Compound	Space group	Case	Functional	Remark	Result
HfGeTi₂O₈	No. 89	P = 15 GPa	DFT (PBE)	-	atomic volume 9.5 A^3/atom
IrCo2Ag	P4/mmm	-	DFT (PBE)	without LO-TO splitting	ω_max(Γ) 228 1/cm
Ru₂CuNi	No. 10	P = 5 GPa	DFT (PBEsol)	-	atomic volume 12.1 A^3/atom
Mg₂BVO₆	No. 146	-	DFT (PBEsol)	-	lattice parameter a 4.809 angstrom; cell length c 14.23 angstrom; mass density 3.608 g/cm3; avg. NN distance r_NN 1.647 angstrom